With optPBE-vdW, we obtain for Ge4 Se3 Te1 in Pm, No. 6 (-0.8% uniaxial strain along [010]) a V/N of 26.7 Å^3/atom.
Calculations on intermetallic TaCu in Pm-3m, No. 221 with HISS yield a V/N of 14.9 Å^3/atom.
With r2SCAN, we obtain for Mg2 S2 Se3 Zn3 in Imm2, No. 44 (+1% biaxial strain in the (010) plane) a V/N of 23.0 Å^3/atom.
With PBEsol, we obtain for intermetallic LaCrRh6 in P4/mmm, No. 123 a V/N of 14.9 Å^3/atom.